{"formula": "CsTi2OTe2", "sg": "P4/mmm", "xc": "r2SCAN+rVV10", "sizes of spin moments (with spin-orbit coupling, Ti) [μB]": 0.65}